DFT results

[DFT (PBEsol)] Ir3Rh3Sn2 (R-3m, No. 166), 1 + 1 superlattice: near-Fermi-level density of states (DOS, window half-width ≈ 0.4 eV) = 1.053 states/eV per atom
[HSE06 hybrid DFT] MoMnFeGa (F-43m, No. 216): calculated energy gap = 0.0 eV
[SCAN+rVV10] Ag4PtAu (P-3m1, No. 164), 2 + 2 superlattice (remark: doubtful: it includes the strain energy of another functional's geometry): formation energy = 0.0 eV atom⁻¹
[DFT (PBEsol)] CdTiAlGa (Pmmm, No. 47), 3 + 3 superlattice (remark: doubtful: differences from other cells or methods may come from unequal k-meshes, smearings or other settings): isotropic shear modulus μ (Hill approximation) = 64.17 GPa, polycrystalline Young's modulus (Hill) = 160.1 GPa
[RPA@r2SCAN] TaRh (Pmma, No. 51): formation energy = -0.5 eV atom⁻¹
[r2SCAN+rVV10] Nb6CoRh (P-4m2, No. 115), 2 + 2 superlattice: formation energy = -0.2 eV atom⁻¹
[DFT-LDA] chalcopyrite MgGeAs2: electron effective mass = 0.05 m0
[optB86b-vdW] HfZrNi2Cu2Al2 (P3m1, No. 156), 1 + 1 superlattice: near-Fermi-level density of states (DOS, window half-width ≈ 0.4 eV) = 0.523 states/eV per atom
[DFT (PBEsol)] Y6HfTiO2 (Pmma), 2 + 2 superlattice: ρ = 6.193 g/cm3, mean NN distance = 2.557 Å, a = 6.696 Å, b-axis lattice constant = 4.736 Å, unit-cell edge length c = 13.39 Å, average distance from Hf to its 12 nearest neighbors = 3.354 Å
[rev-vdW-DF2] CMo2 (P-3m1, No. 164) (remark: doubtful: it includes the strain energy of another functional's geometry): formation energy = -0.1 eV atom⁻¹ [measured: CMo2 (phase not stated): formation enthalpy -10.9 kcal/mol (298 K)]
[SevenNet-l3i5 (machine-learned potential)] CaRu2SiGe (I4mm): volume per atom = 18 Å3/atom
[DFT-LDA] ScNbCN (P-6m2, No. 187), 2 + 2 superlattice: near-Fermi-level density of states (DOS, window half-width ≈ 0.4 eV) = 0.362 states/eV per atom
[r2SCAN meta-GGA] Ni4Si (Cmmm, No. 65): optical reflectivity at a wavelength of 589 nm = 58.05 %, refractive index at 589 nm = 2.477, refractive index at 193 nm = 1.278, k at 193 nm = 1.959
[DFT-LDA] Sc2NiPd (P4/mmm), 1 + 1 superlattice (remark: doubtful: it includes the strain energy of another functional's geometry): formation energy = -0.7 eV atom⁻¹
[r2SCAN meta-GGA] TaNbAl6 (P4/mmm, No. 123), 1 + 1 superlattice: near-Fermi-level density of states (DOS, window half-width ≈ 0.4 eV) = 0.155 states/eV per atom
[rev-vdW-DF2] Sb2S2Te, freestanding sheet, two layers, turned 180°, S over S: ionization potential = 6.0 eV
[DFT-LDA] RbCsKCu3P2 (R3m, No. 160), 1 + 1 superlattice: calculated energy gap = 1.3 eV
[DFT-LDA] BaCaHg2Ge2 (P-3m1, No. 164), 1 + 1 superlattice: near-Fermi-level density of states (DOS, window half-width ≈ 0.4 eV) = 0.268 states/eV per atom
[r2SCAN meta-GGA] Ca2PN3 (Cmc2_1, No. 36): ρ = 3.073 g/cm3, mean NN distance = 1.883 Å, a = 10.83 Å, b-axis lattice constant = 6.146 Å, unit-cell edge length c = 4.971 Å, average distance from Ca to its 4 nearest neighbors = 2.417 Å
[PET-OMat-S+D3(BJ) (machine-learned potential)] Cu4SnGeS6 (P1, No. 1), 2 + 2 superlattice: volume per atom = 19 Å3/atom
[r2SCAN-L] NbSe2 (R-3m, No. 166): near-Fermi-level density of states (DOS, window half-width ≈ 0.4 eV) = 0.553 states/eV per atom
[PET-OMat-S (machine-learned potential)] Pt2Pd2Ni2AlGa (Pmmm, No. 47), 2 + 2 superlattice: volume per atom = 14 Å3/atom
[DFT (PBEsol)] Ca2PtRhSi2 (P2_1/m, No. 11), 2 + 2 superlattice: near-Fermi-level density of states (DOS, window half-width ≈ 0.4 eV) = 0.524 states/eV per atom
[r2SCAN meta-GGA] AgInSeS (R3m, No. 160), 1 + 1 superlattice: formation energy = -0.5 eV atom⁻¹
[DFT (PBEsol)] SrAgBiSe3 (P2_1/m, No. 11): formation energy = -0.8 eV atom⁻¹
[r2SCAN meta-GGA] FeB-type ZrGe: near-Fermi-level density of states (DOS, window half-width ≈ 0.4 eV) = 0.298 states/eV per atom
[PET-MAD-S 1.6 (machine-learned potential)] Pd6SeS (Amm2, No. 38), 1 + 1 superlattice: Debye temperature from elastic constants = 232.3 K
[r2SCAN meta-GGA] W4B3C3 (Amm2, No. 38), 1 + 1 superlattice (remark: doubtful: the cells may differ in a second way, such as a distortion that only some of them made, so their differences needn't come from the stated change): volume per atom = 11 Å3/atom
[DFT (PBEsol)] Cs4Cd4P2BiSb (P4mm), 2 + 2 superlattice: formation energy = -0.3 eV atom⁻¹
[DFT-LDA] Hf2Nb2C2SeS (P-6m2), 1 + 1 superlattice: calculated energy gap = 0.0 eV
[HSE06 hybrid DFT] A-Gd2O3: net magnetization = 2.8 μB per atom
[optB88-vdW] TaWS4 (R3m), 1 + 1 superlattice: near-Fermi-level density of states (DOS, window half-width ≈ 0.4 eV) = 0.346 states/eV per atom